Dy<sub>2</sub>O<sub>3</sub> (P-3m1); r2SCAN meta-GGA; formation energy -3.87 eV/atom; vs observed: Dy2O3 (Ia-3): formation enthalpy -1863.6 kJ/mol, or -3.863 eV/atom
In<sub>8</sub>Ga<sub>7</sub>SbP<sub>16</sub> (R3m); r2SCANh; density 4.50 g/cm³; energy above competing phases 99 meV/atom